Formula; Symmetry; Theory; Net magnetic moment [μB/atom]; experiment
VFe; P4/nmm; AM05; 0.73; VFe (CuZn type, Pm-3m): saturation moment per atom 0.49 μB (0 K, ordered state)